First-principles data

Formula & System & Functional & Remark & Share of O in the conduction band edge & Share of N in the conduction band edge \\
\hline
perovskite SrZrO$_{3}$ with 2 N substituting for O and 1 O vacancy per 8 formula units & relaxed to zero stress, lowest-energy configuration sampled, SG P1 & r²SCAN+rVV10 & not checked against measurements & 0.22 & 0.10 \\